First-principles data

Hg₃Sb₂O₆ (space group P3̄1m); r2SCAN+rVV10; formation energy from the elements: -1.0 eV per atom
KZnAs (space group P6₃/mmc); r2SCAN+rVV10 with independent particles and HSE06's gap, at long wavelengths; IPA birefringence Δn(0) in the static limit: 0.856; static refractive index in the independent-particle approximation: 2.81
BaAl₂Ge₂ (space group I4/mmm); r2SCAN+rVV10; formation energy from the elements: -0.5 eV per atom
InTeCl (space group P21/c); r2SCAN+rVV10; volume per atom: 31 Å³ per atom
Cs₂Te₅ (space group C2/m); r2SCAN+rVV10; magnetic moment per atom: 0.0 μB/atom
K2BaW2O8 (space group R-3m); r²SCAN; density: 5.24 g/cm3; decomposition energy ΔEd (compound minus competing phases): 1 meV per atom; cohesive energy of the solid: 5.87 eV per atom
PbCrSe₂ (space group Cmcm); r2SCANh; r²SCANh bandgap Eg: 1.60 eV; Eg,dir − Eg (r2SCANh): 0.00 eV
Cs₂NaAlSb₂ (space group Ibam); r2SCAN+rVV10; formation energy from the elements: -0.6 eV per atom
Sc2TcAg (space group P4/mmm); phonons alone in r2SCAN, at 300 K; electron MFP at 300 K from r²SCAN: 10.1 nm
K₂Ca₃Si₃O₁₀ (space group P1̄); G₀W₀@r2SCAN; minimum direct G0W0 band gap (r2SCAN starting point): 7.33 eV; energy of the minimum direct gap above Eg in r²SCAN-based G₀W₀: 0.18 eV
CaNi₂Zn₃ (space group P6/mmm); r²SCAN; ρ(300 K): 12 μΩ·cm
Ca₂ScAsO₆ (space group R3̄); r2SCAN, of the electrons alone, at long wavelengths; real part of the refractive index: 2.001; birefringence: 0.027
LiBaLuO₃ (space group Cmcm), temperature: 300; r2SCAN+rVV10; max. principal κL (300 K, BTE, r2SCAN): 7.02 W/(m K); κL,max/κL,min (r2SCAN+vdW, 300 K): 2.5; average LTC at 300 K excluding isotope scattering, from r2SCAN Boltzmann transport calculations: 4.86 W/(m K); mean relative phonon linewidth at 300 K (dispersion-corrected r2SCAN): 2.3 %; 4ph scattering rate Γ_4ph normalised by the total rate for heat-carrying modes at 300 K (BTE with r2SCAN force constants): 11 %; mean free path above which phonons carry half of the heat at 300 K (Boltzmann transport, r²SCAN): 13.5 nm
PbBr₂ (plumbous bromide) (space group Fm3̄m); r²SCAN; ε_inf: 5.13
LuInF₆ (space group R3̄); r²SCAN; static relative permittivity: 6
Ba₂PaS₆ (space group I4̄m2); DFT-LDA; attenuation length at a wavelength of 30.4 nm from time-dependent DFT: 57.7 nm; attenuation length at a wavelength of 58.4 nm from time-dependent DFT: 8.6 nm; TDDFT reflectance at 30.4 nm: 0.62 %; TDDFT reflectance at 58.4 nm: 14.1 %; attenuation length at λ = 30.4 nm normalized to its value at λ = 58.4 nm: 6.7
CuZnAl (space group P-3m1); r²SCAN; integrated solar absorptance A_sol of an optically flat surface: 19 %; −Re(ε)/Im(ε) at a wavelength of 250 nm: 0.91; optical reflectance for 250 nm light: 59 %; visible light transmittance of a film 10 nm thick: 11 %; reflectance difference between polarizations at 250 nm: 3 points; ratio of the two largest principal plasma energies (smaller/larger): 1
YAgS₂ (space group R3̄m); r²SCAN; volume per atom: 21 Å³ per atom
Rb₃TaO₄ (space group Cm); r2SCAN+rVV10 (remark: without LO-TO splitting); highest optical phonon frequency at Γ: 854 cm⁻¹
Ba₂ZrSeS₃ (space group Immm); r2SCAN+rVV10; density: 4.45 g/cm3; decomposition energy ΔEd (compound minus competing phases): 77 meV per atom; cohesive energy of the solid: 5.35 eV per atom
Nb₃TeI₇ (space group P3m1), gap: G0W0, wavelength: 1064, thickness: 500; r2SCAN+rVV10; theoretical Kane energy parameter of the lowest vertical band-to-band transition: 0.06 eV
SbCl₃ (antimonous chloride) (space group P6₃/mmc); r2SCAN+rVV10; density: 3.01 g/cm3; decomposition energy ΔEd (compound minus competing phases): 186 meV per atom; cohesive energy of the solid: 2.60 eV per atom; vs measured: SbCl3 (Pnma): density 3.14 g/cm³ (288 to 298 K), cohesive energy 2.61 eV per atom (heats of formation)
LiYRuH₆ (space group F4̄3m); r²SCAN; magnetic moment per atom: 0.0 μB/atom
Na₄BaTe₂ (space group R3̄m); r2SCAN+rVV10; magnetic moment per atom: 0.0 μB/atom